- AlTiOs2 (P6_3/mmc, hexagonal), (10-13) slab: r²SCAN electron work function 4.6 eV
- InAuZr (F-43m, cubic), temperature: 300: r²SCAN κL,c(300 K) from DFT (r2SCAN) + phonon BTE 12.75 W/m·K
- manganese hexafluorozirconate (R-3, rhombohedral): r2SCAN+U+rVV10 modulus of elasticity in shear 20 GPa, Young's modulus 44 GPa
- LuV(BO3)2 (R-3), temperature: 300, grain: 50: Boltzmann equation in the hybrid HSE06 average phonon linewidth as a percentage of frequency at 300 K from a BTE calculation at the HSE06 level 1.27 %, κC/(κP + κC) at 300 K (phonon BTE, HSE06) 2.70 %